ordered Ga0.5Al0.5As0.5Sb0.5 (Pmm2), (0 1 0) surface, 10.5 Å thick
functional: mTASK
electron affinity χ: 3.59 eV

ordered Mg0.5Hg0.5S (Cm), (0 1 0) surface, 8.2 Å thick
functional: PBEsol+D3
electron affinity χ: 4.36 eV

Ti4MoCo3 (P4/mmm), (1 1 0) surface, 4.3 Å thick
functional: DFT-PBEsol
electron work function: 4.29 eV

TiSi2-type TiGe2
functional: DFT (LDA)
near-Fermi-level density of states (DOS, window half-width ≈ 0.2 eV): 0.364 states/eV per atom

Li4MoO5 (P-1)
functional: DFT-HSE06
calculated largest eigenvalue gap in the neighborhood of the Fermi level: 4.342 eV
calculated HOMO-LUMO energy gap ΔE_HL: 4.342 eV

TiV3 (Cmcm), (1 1 0) surface, 9.9 Å thick
functional: DFT-r2SCAN
near-Fermi-level density of states (DOS, window half-width ≈ 0.2 eV): 1.352 states/eV per atom

LaSi2TaO8 (I-4)
functional: DFT-HSE06
calculated largest eigenvalue gap in the neighborhood of the Fermi level: 4.750 eV
calculated HOMO-LUMO energy gap ΔE_HL: 4.750 eV

Ti2Pt9Ge (P4/mmm), neutral Pt vacancy (site 3 of 4), 24-atom cell
functional: DFT-r2SCAN
mean radial displacement of the defect's first coordination shell (positive outward): -0.040 Å
maximum displacement of a host atom from its unrelaxed position: 0.077 Å

In12C2P3N (P1)
functional: DFT-r2SCAN
volume: 20.6 Å³/atom

W2RuPt (I4/mmm)
functional: DFT-PBEsol
ΔH_f: -0.18 eV/atom

ZrPdSi (P31m)
functional: DFT-r2SCAN
lattice constant a: 6.641 Å
unit cell dimension c: 3.883 Å

CdAl2Te4 (P-42m), magnesium atom occupying an aluminum lattice site, 1/8 substitution
functional: MACE-MPA-0 (machine-learned potential)
ΔE_sub: -0.54 eV

BaPd5 (P6/mmm), potassium atom occupying a barium lattice site, 1/6 substitution
functional: MACE-MPA-0 (machine-learned potential)
ΔE_sub: 2.29 eV

La2AgSi (P21/m), neutral lanthanum on the silver site, 32-site supercell, all Δμ = 0 relative to the elemental phases
functional: DFT-r2SCAN
E_form: 0.65 eV

BaGd2PdO5 (P4/mbm), (101) surface, 6.5 Å film
functional: DFT-r2SCAN
largest local magnetic moment (spin contribution): 6.924 μB

PdAuIn2, (110) thin film, film thickness ~12 Å
functional: DFT-r2SCAN
remark: doubtful
electron work function: 4.39 eV

La4HfAs5 (I4)
functional: PET-OMat-S (machine-learned potential)
lowest optical-branch frequency at the BZ center (negative for an imaginary mode): 69.09 cm-1

inverse Heusler Fe2CoSi (F-43m)
functional: MS0
near-Fermi-level density of states (DOS, window half-width ≈ 0.4 eV): 0.332 states/eV per atom
near-E_F spin polarization: 77.60 %
largest local magnetic moment (spin contribution): 2.672 μB

Hf2N (Pnnm), neutral N interstitial, 24-atom cell
functional: DFT-r2SCAN
maximum displacement of a host atom from its unrelaxed position: 0.106 Å

CaPtAl2 (R3m), (11-20) surface, 4.3 Å thick
functional: DFT-HSE06
remark: doubtful: it includes the strain energy of another functional's geometry
E_surf: 1.17 J/m2

La2PSe (C2/c)
functional: AM05
remark: doubtful: it includes the strain energy of another functional's geometry
ΔH_f: -1.86 eV/atom

Y2RhZn6 (P-3m1)
functional: r²SCAN+SOC
near-Fermi-level density of states (DOS, window half-width ≈ 0.2 eV): 0.553 states/eV per atom

Ta2WCu (P4/mmm), (1 1 0) surface, 4.6 Å thick
functional: r²SCAN+SOC
near-Fermi-level density of states (DOS, window half-width ≈ 0.2 eV): 0.870 states/eV per atom

CdZn2STe2 (P3m1), (11-20) surface, 4.2 Å film
functional: HSE12
IP: 6.30 eV

Ag2Ga2SO3 (C2)
functional: DFT-r2SCAN
direction-averaged hole mass m_h (harmonic mean): 1.952 m₀

TcF2Cl2 (Cmmm), neutral Tc vacancy, 30-atom cell
functional: r²SCAN+rVV10
maximum displacement of a host atom from its unrelaxed position: 1.025 Å

Ni6Zn2N (P4/mmm), Mg substituting for Zn, 1 in 8
functional: DFT-r2SCAN
lattice constant a: 3.693 Å
unit cell dimension c: 7.045 Å
average distance from the dopant site to its 12 nearest neighbors: 2.611 Å
per-atom volume change ΔV/V_0: 0.611 %

Ga3NPSb (P3m1), (11-20) surface, 3.7 Å thick
functional: DFT (LDA)
calculated band gap: 1.82 eV

RuPdSi4 (R-3m)
functional: DFT-r2SCAN
lattice constant a: 4.029 Å
unit cell dimension c: 19.66 Å

tetragonal BiOCl (P4/nmm), neutral chlorine vacancy, 24-site supercell, all Δμ = 0 relative to the elemental phases
functional: DFT (LDA)
remark: doubtful
E_form: 3.72 eV

LiSb3O4Cl2 (Amm2), (110) surface, 7.5 Å film
functional: DFT-r2SCAN
electron affinity χ: 3.19 eV

Fe3O4 (I41/amd), silicon atom occupying an iron lattice site (4-fold site), 1/12 substitution
functional: DFT-PBEsol
near-E_F spin polarization: -40.30 %
total magnetic moment per cell: 41.78 μB
largest local magnetic moment (spin contribution): 3.743 μB